First-principles data

crystal	case	method	remark	transition-state energy relative to the adsorbed state [eV]
amorphous InGaZnO4 with 6.9 OH per nm²	reaction O-H* + Ru(EtCp)2 → O-Ru(EtCp)* + EtCpH (Ru(EtCp)2 = bis(ethylcyclopentadienyl)ruthenium), 1.16 nm² cell	HSE06-D3(BJ)//r2SCAN+rVV10	r2SCAN+rVV10 missed its lab check on barriers; crowded by its periodic images; one patch of a glass that a learned potential made; the slab has a lower form	2.11
clean ruthenium (0001) surface	reaction MoO2Cl2 → MoO2Cl2* (between the inhibitors) at a full inhibitor layer of bis(dimethylamino)dimethylsilane (bound by SiMe2(NMe2)2 → SiC6H17N2* + ½ H2; 1.9 per nm²), 1.57 nm² surface unit cell	r2SCAN+rVV10	not checked against measurements; the adsorbed precursor is ionized, so this holds only at about one per cell; the inhibitors move aside, over an unknown barrier; the top may be a constrained point on the way into the layer	0.19